compound  symmetry  theory  surface energy γ [J/m²]
tetragonal Nb<sub>8</sub>Mn(310) slab  No. 139  r²SCAN  2.41